DFT results

When LiAgIn2Se4 (I-4) is calculated with PBE+D3, the calculated smallest direct gap is 0.782 eV.
When HfTiO$_{4}$ (hafnium titanate) (P2$_{1}$) is calculated with HSE06 hybrid DFT, the calculated smallest direct gap is 4.093 eV.
When AlAs$_{2}$Ga (Cm) (+1.6% biaxial strain in the (100) plane, other dimensions held) is calculated with DFT (PBEsol), the calculated smallest direct gap is 0.798 eV.
We ran PBE0@PBE on NbO$_{5}$Ta (I4mm) and found that its calculated smallest direct gap is 3.834 eV.